1. CaNb11Au4 in Immm, close pair: r2SCAN+SOC (remark: doubtful: it includes the strain energy of another functional's geometry) pair association energy (negative favors association) -0.435 eV
2. Bi₂Ag₂Ba in P4/nmm, #129: r2SCAN lattice parameter a 4.910 angstrom, length of lattice vector c 12.21 angstrom, mass density 8.700 g/cm3, mean NN distance 3.045 angstrom, shortest interatomic distance 2.805 angstrom
3. Nb₁₀Ti in C2/m, #12, molybdenum substitutional on niobium (site 1 of 5), 1 out of 30: SevenNet-0 (machine-learned potential) substitution energy -0.60 eV
4. GaNb₄Sb₂ in I4/mcm, #140, (101) facet, 8.9 Å thick film: HSE06 electronic density of states near the Fermi level (within about 0.2 eV) 0.445 states/eV per atom